[r²SCAN shifted to the HSE06 gap] monoclinic Cs₂KPbF₈ (P2/m, #10): refractive index at 589 nm (along a) = 1.45, refractive index at 589 nm (along b) = 1.47, refractive index at 589 nm (perpendicular to the ab plane) = 1.58
[r²SCAN] tetragonal CuAg₅ (P4/mmm, #123): resistivity times mean free path along worst axis = 9.45 ×10⁻¹⁶ Ω m²
[r²SCAN+rVV10] monoclinic Na₃La₂NdTe₆ (C2/m, #12): distance to the next valence band = 0.00 eV
[r²SCAN+U] trigonal Rb₃Cd₂MnF₉ (P3̄m1, #164): magnetic moment = 0.00 μB per atom
[r²SCAN+U] orthorhombic Co₃P₆O₂₀ (C222₁, #20): volume = 14.0 Å³ per atom
[r²SCAN] orthorhombic RhPd₃Si₂ (Pmc2₁, #26): field gradient Vzz (Rh) = -2.16 ×10²¹ V/m², field gradient's asymmetry (Rh) = 0.21
[r²SCAN] hexagonal Zr₅TiZn₃ (P6₃/mcm, #193): largest spin moment within a sphere = 1.32 μB, mean spin splitting in the top 1 eV of filled states = 0.020 eV, mean spin splitting in the bottom 1 eV of empty states = 0.019 eV, largest spin polarisation of a current = 0.0 %, best other order less best altermagnet = 4.8 meV per magnetic atom
[r²SCAN] gamma-BaAlF₅: electron effective mass = 0.52 electron masses
[r²SCAN] rhombohedral Na₆OCl₄ (R3̄c, #167): mean Bader charge (Na) = 0.87 e, mean Bader charge (O) = -1.61 e, mean Bader charge (Cl) = -0.90 e
[r²SCAN+rVV10] orthorhombic SrInSnBi (Pmmm, #47): quadrupole coupling size (Bi) = 503 MHz, highest NQR line (Bi) = 82.1 MHz
[r²SCAN] tetragonal Mn₂NiRh₉ (P4/mmm, #123): volume = 13.5 Å³ per atom
[HSE] hexagonal Ti₂Fe₃Sn (P6₃/mmc, #194): calculated band gap = 0.00 eV
[r²SCAN] cubic Ti₅Mn₂₄ (I4̄3m, #217): mean Bader charge (Ti) = 1.19 e, mean Bader charge (Mn) = -0.25 e
[r²SCAN] tetragonal ordered YIn₀.₅Al₀.₅ (P4/mmm, #123): elastic constant (C11) = 79.1 GPa, elastic constant (C12) = 54.5 GPa, elastic constant (C13) = 57.8 GPa, elastic constant (C33) = 74.6 GPa, elastic constant (C44) = 57.5 GPa, elastic constant (C66) = 57.6 GPa
[r²SCAN+rVV10] tetragonal La₅BiTe₄ (I4/mmm, #139): bulk modulus = 59 GPa
[r²SCAN] monoclinic Na₂CS₃ (C2/c, #15): mean Bader charge (Na) = 0.87 e, mean Bader charge (C) = -0.57 e, mean Bader charge (S) = -0.39 e
[r²SCAN] triclinic La₅GdN₆ (P1, #1): other spins edge below the valence band top = 0.02 eV, other spins edge above the conduction band bottom = 0.02 eV
[r²SCAN+U] triclinic Li₂Fe₂Si₄O₁₁ (P1̄, #2): nearest neighbours (Si–O) = 1.59 Å, nearest neighbours (Li–O) = 1.95 Å, nearest neighbours (Fe–O) = 2.00 Å
[r²SCAN] tetragonal TiV₂Rh₉ (P4/mmm, #123): nearest neighbours (V–Rh) = 2.63 Å, nearest neighbours (Rh–Rh) = 2.65 Å, nearest neighbours (Ti–Rh) = 2.68 Å
[r²SCAN] hexagonal Th₆CoTl₂ (P6̄2m, #189): absorption of a small sphere in water (400 to 700 nm) = 13 μm²/μm³, absorption of a small sphere in water (700 to 1350 nm) = 3.0 μm²/μm³
[r²SCAN shifted to the HSE06 gap] orthorhombic CuScSnTe₂Se (Cmcm, #63): refractive index at long wavelengths = 3.95, electronic permittivity = 15.6, refractive index at 589 nm = 5.75, birefringence at long wavelengths = 0.063, birefringence at 589 nm = 0.622, onset of direct absorption at 1 per μm = 1.73 eV
[r²SCAN] Sr2IrAgN (P4/mmm): states at the Fermi level = 0.37 per eV per atom
[r²SCAN] tetragonal Cs₂PuO₄ (I4/mmm, #139): hole mass (in the ab plane) = 10 m_e
[r²SCAN] NbAu2Zn (P4/mmm): states at Fermi level with spin-orbit coupling = 0.65 per eV per atom
[r²SCAN+rVV10] monoclinic As₄O₅Cl₂ (P2₁/c, #14): formation energy = -1.19 eV per atom
[r²SCAN] orthorhombic Sc₃Zn (Immm, #71): resistivity times mean free path along worst axis = 29.5 ×10⁻¹⁶ Ω m²
[r²SCAN] tetragonal CaNpRh₅P₂ (P4/mmm, #123): nearest neighbours (Rh–P) = 2.30 Å, nearest neighbours (Np–Rh) = 2.87 Å, nearest neighbours (Ca–Rh) = 3.07 Å
[r²SCAN] cubic Co₁₃Ni₁₆ (I4̄3m, #217): magnetisation = 1.31 T, spin polarisation at Fermi level = -69 %
[r²SCAN] rhombohedral La₂Au₆Al₃ (R3̄c, #167): nearest neighbours (Au–Al) = 2.58 Å, nearest neighbours (La–Au) = 3.25 Å
[r²SCAN] Ti5Sb (P-62m): states at the Fermi level per eV per atom of its element (Ti 3d) = 1.06, states at the Fermi level per eV per atom of its element (Sb 5s) = 0.018, states at the Fermi level per eV per atom of its element (Sb 5p) = 0.18
[r²SCAN+rVV10 shifted to the HSE06 gap] AuIrF6 (P-1): calculated onset above band gap = 0.03 eV, onset of direct absorption at 10 per μm = 1.84 eV, direct absorption at 589 nm = 33 per μm, efficiency of an ideal solar cell 0.5 μm thick by direct absorption = 26.3 %
[r²SCAN+U] trigonal MgMn₆Nb₄O₁₈ (P3, #143): magnetisation = 0.068 T